Computed values

* SSe2TeZn4 (I-42m), (110) surface plane: DFT-r2SCAN surface energy γ 0.40 J/m²